Formula  Symmetry  Functional  L*  CIELAB a* (+ red, − green)  b*  Chroma C*
Ru<sub>4</sub>MnVSi<sub>2</sub>  No. 166  r2SCAN  80  -1  -2  2